DFT results

crystal; case; theory; remark; Zr 3d5/2 relative binding energy (substrate line set to zero) [eV]
hydroxylated monoclinic ZrO2(001), with 7.5 bridging OH per nm²; "surface Zr atom (bonded to 7 O, and to N of the adsorbate; 1.4 Å below the adsorbate-free surface's top heavy atom) beside the adsorbed product of the step O-H* + Ta(NMe2)5 → O-Ta(NMe2)4* + HNMe2, coverage 0.93 per nm²"; PBEsol ΔSCF on r2SCAN+rVV10 geometries; "its lab check passed, but had no case like this; the product may have lower forms; less sure for a transition metal in a compound"; -0.03